| Crystal | Case | Functional | Remark | E_th (thermochemical, 0 K) [eV] |
|---|---|---|---|---|
| ionizing collision of an electron with a free HN₃ molecule producing N₂H + N⁺ + 2e | parent molecule: hydrazoic acid | r²SCAN-D4//ωB97X-D3(BJ) | - | 19.33 |
| gas-phase dissociative ionization e⁻ + BCl(NMe2)2 → B(NMe2)2⁺ + Cl + 2 e⁻ | - | PBE0-D3(BJ)//ωB97X-D3(BJ) | not checked against measurements | 10.15 |
| electron-induced dipolar dissociation of gaseous SiH₂ClI into Cl⁻ and SiH₂I⁺ | - | CCSD(T)//ωB97X-D3(BJ) | not checked against measurements | 8.64 |
| electron-induced dipolar dissociation of gaseous PtCl(CO) into Cl⁻ and Pt(CO)⁺ | - | PBE0-D3(BJ)//ωB97X-D3(BJ) | not checked against measurements | 8.86 |
| ionizing collision of an electron with a free CF₂ClBr molecule producing CFClBr + F⁺ + 2e | - | ωB97M-V//ωB97X-D3(BJ) | - | 22.35 |
| gas-phase dissociative electron attachment e⁻ + ZnCl(OPh) → ZnCl⁻ + OPh | - | r²SCAN-D4//ωB97X-D3(BJ) | not checked against measurements | 0.70 |
| the gas-phase ion-pair formation e⁻ + SbCl2(NMe2) → SbCl(NMe2)⁺ + Cl⁻ + e⁻ | - | PBE0-D3(BJ)//ωB97X-D3(BJ) | not checked against measurements | 6.78 |
| the gas-phase dissociative electron attachment e⁻ + Al(acac)3 → Al(acac)2⁻ + acac | acac: acetylacetonato | ωB97M-V//ωB97X-D3(BJ) | not checked against measurements; a ground state's spin is unsure; spin-contaminated | 3.48 |